First-principles data

Compound, Space group, Case, Functional, Result
L12 Fe3Pt, Pm-3m, "(111) surface plane, Fe3Pt-terminated, with Fe3Pt beneath", r2SCAN, sphere-integrated magnetic moment of the topmost iron atoms 3.25 μ_B; sphere-integrated magnetic moment of the topmost platinum atoms 0.40 μ_B
Mn7ZnN2, P4/mmm, "(101) surface, ending in half a plane of MnZn over Mn2N", r2SCAN, sphere-integrated magnetic moment of the topmost manganese atoms 3.55 μ_B
NiGeO3, Pmma, "(001) surface plane, O-terminated, with Ge and 2 O beneath", r2SCAN+U, sphere-integrated magnetic moment of the topmost nickel atoms 1.68 μ_B
CrRh2Te4, C2/m, "(20-1) surface, ending in Te over Rh", r2SCAN, sphere-integrated magnetic moment of the topmost chromium atoms 3.44 μ_B
Ba3LaRu2O9, P6_3/mmc, "(10-10) surface plane, terminated by a half layer of Ba2La2, with O beneath", r2SCAN, sphere-integrated magnetic moment of the topmost ruthenium atoms 1.27 μ_B
double perovskite NiMnIn2O6, -, "(010) surface plane, O-terminated, with O and InO beneath", r2SCAN+U, sphere-integrated magnetic moment of the topmost nickel atoms 1.63 μ_B; sphere-integrated magnetic moment of the topmost manganese atoms 2.63 μ_B
YFeSi2, P2_1/m, "(100) surface plane, Y-terminated, with Si beneath", r2SCAN, sphere-integrated magnetic moment of the topmost iron atoms 1.14 μ_B
NiAs-type FeSb, P63/mmc, "(10-10) surface, ending in Sb over 2 Fe", r2SCAN, sphere-integrated magnetic moment of the topmost iron atoms 2.73 μ_B
SrCoRuO6, P312, "(11-22) surface, ending in O over 2 O", r2SCAN+U, sphere-integrated magnetic moment of the topmost ruthenium atoms 0.25 μ_B
CoSnO3, R3c, "(11-20) surface plane, O-terminated, with O and O beneath", r2SCAN+U, sphere-integrated magnetic moment of the topmost cobalt atoms 2.51 μ_B
Mn3O(PO4)3, P2_1/m, "(100) surface plane, O-terminated, with MnO2 beneath", r2SCAN, sphere-integrated magnetic moment of the topmost manganese atoms 3.09 μ_B
BaAg2MnV2O8, P-3, "(10-10) surface plane, terminated by AgO (out of AgVO2), with VO (out of AgVO2) and O beneath", r2SCAN+U, sphere-integrated magnetic moment of the topmost manganese atoms 4.09 μ_B